{"compound": "Ba2SnTiO6", "space_group": "P4/mmm", "method": "DFT (PBE)", "crystallographic density Dx [g/cc]": 6.414, "mean nearest-neighbour distance [Å]": 2.192, "a-axis lattice constant [Å]": 4.119, "unit-cell parameter c [Å]": 8.197, "mean bond length between the Ba site and its 12 nearest neighbours [Å]": 2.908}
{"compound": "In2TiMoO6", "space_group": "P4/mmm, no. 123", "method": "DFT (PBE)", "crystallographic density Dx [g/cc]": 6.241, "mean nearest-neighbour distance [Å]": 2.114, "a-axis lattice constant [Å]": 3.958, "unit-cell parameter c [Å]": 7.972, "mean bond length between the In site and its 4 nearest neighbours [Å]": 2.697}
{"compound": "InWO3", "space_group": "Pm-3m, no. 221", "system": "-1.5% uniaxial strain parallel to [001]", "method": "DFT (PBEsol)", "crystallographic density Dx [g/cc]": 9.332, "mean nearest-neighbour distance [Å]": 2.133, "shortest center-to-vertex distance in the In coordination polyhedron [Å]": 2.785, "d_max from In to its first coordination shell [Å]": 2.812, "strain averaged over the two transverse directions [%]": 0.376}
{"compound": "La2Ag4AlGa", "space_group": "R-3m", "method": "DFT-LDA", "crystallographic density Dx [g/cc]": 8.114, "mean nearest-neighbour distance [Å]": 2.930, "a-axis lattice constant [Å]": 4.891, "mean bond length between the Al site and its 14 nearest neighbours [Å]": 3.181}
{"compound": "K3TaSb2O9", "space_group": "P-3m1, no. 164", "method": "DFT-LDA", "crystallographic density Dx [g/cc]": 6.237, "mean nearest-neighbour distance [Å]": 2.126, "a-axis lattice constant [Å]": 5.563, "unit-cell parameter c [Å]": 6.813, "mean bond length between the K site and its 12 nearest neighbours [Å]": 2.781}
{"compound": "Tl2Ga2SSe3", "space_group": "P3m1", "method": "PBE+D3(BJ)", "crystallographic density Dx [g/cc]": 6.372, "mean nearest-neighbour distance [Å]": 2.572, "a-axis lattice constant [Å]": 3.904, "unit-cell parameter c [Å]": 16.14, "mean bond length between the Tl site and its 4 nearest neighbours [Å]": 2.648}
{"compound": "K3Bi", "space_group": "P63/mmc, no. 194", "method": "DFT-LDA", "crystallographic density Dx [g/cc]": 3.298, "mean nearest-neighbour distance [Å]": 3.490, "a-axis lattice constant [Å]": 5.982, "unit-cell parameter c [Å]": 10.60, "mean bond length between the Bi site and its 5 nearest neighbours [Å]": 3.483, "expt.": "density 2.98 g/cm³ (hexagonal, calculated (X-ray) density), a = 6.19 Å (Na3As type)"}
{"compound": "Mg5Hg2O7", "space_group": "R-3m, no. 166", "method": "DFT (PBEsol)", "crystallographic density Dx [g/cc]": 7.030, "mean nearest-neighbour distance [Å]": 2.157, "a-axis lattice constant [Å]": 3.076, "unit-cell parameter c [Å]": 54.88, "mean bond length between the Hg site and its 6 nearest neighbours [Å]": 2.427}
{"compound": "Zr2Cu", "space_group": "I4/mcm, no. 140", "method": "DFT (PBEsol)", "crystallographic density Dx [g/cc]": 7.438, "mean nearest-neighbour distance [Å]": 2.689, "a-axis lattice constant [Å]": 6.672, "unit-cell parameter c [Å]": 4.935, "mean bond length between the Cu site and its 10 nearest neighbours [Å]": 2.734}
{"compound": "TiYAl2O6", "space_group": "Imm2, no. 44", "method": "DFT (PBE)", "crystallographic density Dx [g/cc]": 4.754, "mean nearest-neighbour distance [Å]": 1.934, "a-axis lattice constant [Å]": 5.268, "b-axis lattice constant [Å]": 7.444, "unit-cell parameter c [Å]": 5.108, "mean bond length between the Ti site and its 12 nearest neighbours [Å]": 2.616}
{"compound": "YZnSn", "space_group": "Imma, no. 74", "method": "DFT (PBE)", "crystallographic density Dx [g/cc]": 6.680, "mean nearest-neighbour distance [Å]": 2.976, "a-axis lattice constant [Å]": 5.513, "b-axis lattice constant [Å]": 6.055, "unit-cell parameter c [Å]": 8.132, "mean bond length between the Sn site and its 12 nearest neighbours [Å]": 3.138}
{"compound": "InY2AlN4", "space_group": "P3m1", "method": "DFT (PBEsol)", "crystallographic density Dx [g/cc]": 5.070, "mean nearest-neighbour distance [Å]": 2.084, "a-axis lattice constant [Å]": 3.597, "unit-cell parameter c [Å]": 10.98, "mean bond length between the Y site and its 4 nearest neighbours [Å]": 2.207}
{"compound": "ZrSiO4", "space_group": "P321, no. 150", "method": "DFT (PBEsol)", "crystallographic density Dx [g/cc]": 2.491, "mean nearest-neighbour distance [Å]": 1.757, "a-axis lattice constant [Å]": 5.330, "unit-cell parameter c [Å]": 9.934, "mean bond length between the Zr site and its 4 nearest neighbours [Å]": 1.949, "expt.": "ZrSiO4 (phase not stated): density 4.65 g/cm³"}
{"compound": "LuGa2AlO6", "space_group": "Cm", "method": "DFT (PBEsol)", "crystallographic density Dx [g/cc]": 6.387, "mean nearest-neighbour distance [Å]": 1.859, "a-axis lattice constant [Å]": 12.56, "b-axis lattice constant [Å]": 3.138, "unit-cell parameter c [Å]": 5.917, "conventional unit cell angle β [deg]": 102.9}
{"compound": "K2PbSnF6", "space_group": "P4/mmm, no. 123", "method": "r2SCAN meta-GGA", "crystallographic density Dx [g/cc]": 4.081, "mean nearest-neighbour distance [Å]": 2.529, "a-axis lattice constant [Å]": 4.729, "unit-cell parameter c [Å]": 9.428, "mean bond length between the K site and its 12 nearest neighbours [Å]": 3.341}
{"compound": "Cd3Zn5O8", "space_group": "Amm2, no. 38", "method": "DFT-LDA", "crystallographic density Dx [g/cc]": 6.412, "mean nearest-neighbour distance [Å]": 1.999, "a-axis lattice constant [Å]": 3.289, "b-axis lattice constant [Å]": 13.27, "unit-cell parameter c [Å]": 9.397, "mean bond length between the Cd site and its 4 nearest neighbours [Å]": 2.160}